{"compound": "amorphous InGaZnO_x (In/Ga/Zn molar ratio 1/4/1)", "system": "O atom (bonded to 1 In and 2 Ga; 3.72 Å from the defect) at interstitial H (charge +1; as a hydroxyl; nearest metals Ga at 2.4 Å, Zn at 2.5 Å, In at 2.6 Å, In at 2.8 Å and Zn at 3.4 Å)", "method": "DFT-r2SCAN", "remark": "not checked against measurements; a learned potential made the glass; without the cell's charged background, about 0.2 eV higher per unit of positive charge; with the core hole its sign may differ", "initial-state O 1s core-level shift (CLS) from the mean O binding energy in the defect-free film [eV]": -0.17, "initial-state O 1s core-level shift (CLS) from the same atom's binding energy in the pristine structure [eV]": 0.18}
{"compound": "Ga2O3 with an amorphous structure", "system": "O atom (bonded to 3 Ga; 2.79 Å from the defect) at an O vacancy holding one H (charge +1; as H on metal; the missing O was bonded to 3 Ga; nearest metals Ga at 1.7 Å, Ga at 1.9 Å, Ga at 2.3 Å, Ga at 3.0 Å and Ga at 3.7 Å)", "method": "DFT-r2SCAN", "remark": "not checked against measurements; a learned potential made the glass; without the cell's charged background, about 0.2 eV higher per unit of positive charge; with the core hole its sign may differ", "initial-state O 1s core-level shift (CLS) from the mean O binding energy in the defect-free film [eV]": 0.19, "initial-state O 1s core-level shift (CLS) from the same atom's binding energy in the pristine structure [eV]": 0.12}